Simulation summary

We ran r2SCAN on r2SCAN+rVV10 geometries on a Ga atom (in C2H6Ga; bonded to 2 C, and to 3 Al of the surface) of the adsorbed product of the step GaMe3 → GaMe2* + Me* on adsorbate-free Al (111) facet (adsorption density 0.91 nm⁻²) (remark: the product may have lower forms) and found that its ground-state QTAIM charge of Ga is 0.46 e, its QTAIM charge of Ga in the presence of the core hole, including the hole's charge is 0.16 e and its Bader electrons gained by the adsorbate upon core-hole creation (overestimates the charge transfer) is 1.23.
When Ga on Ti's site in TiSi (space group Pnma) is calculated with r2SCAN, the QTAIM atomic charge q(Ga) is 0.31 e, the magnetic moment on the Ga atom is 0 Bohr magnetons, the V$_{rel}$ is 2.8 Å3, the d$_{min}$(Ga-Si) is 2.41 Å and the d$_{min}$(Ga-Ti) is 2.92 Å.
When titanium on the gallium site neighboring lithium on the gallium site in beta-gallium oxide (space group C2/m) (net charge -1, at the Ga lattice position having 6 O atoms 1.94 to 2.07 Å away) is calculated with r2SCAN, the Q_Ga (Bader, single atom at r = 4.7 Å from the defect centre) is 2.00 e.
We ran r2SCAN on r2SCAN+rVV10 geometries on a surface Ga atom (bonded to 4 O, and to O of the adsorbate; 2.2 Å below the adsorbate-free surface's top heavy atom) beside the adsorbed product of the step O-HfCl3* + H2O → O-HfCl2(OH)* + HCl (earlier: HfCl4 binds at O-H and loses Cl as HCl) on am-InGaZnO$_{4}$ with a surface OH concentration of 6.9 per nm² (adsorption density 0.86 nm⁻²) (remark: one small patch, and a learned potential made the glass; the surface is metastable, as it has a lower form; the product may have lower forms) and found that its ground-state QTAIM charge of Ga is 1.95 e and its QTAIM charge of Ga in the presence of the core hole, including the hole's charge is 2.34 e.
We ran r2SCAN on an arsenic-on-gallium antisite defect neighboring an arsenic-on-gallium antisite defect in gallium arsenide (net charge +2 e) and found that its Ga Bader charge averaged over 4 atoms located 5.3 Å from the center of the defect is 0.67 e and its Ga Bader charge averaged over 2 atoms located 6.2 Å from the center of the defect is 0.66 e.
We ran r2SCAN on gallium on the boron site in zirconium diboride (space group P6/mmm) and found that its QTAIM atomic charge q(Ga) is -0.53 e, its magnetic moment on the Ga atom is 0 Bohr magnetons, its V$_{rel}$ is 10.9 Å3 and its d$_{min}$(Ga-B) is 2.01 Å.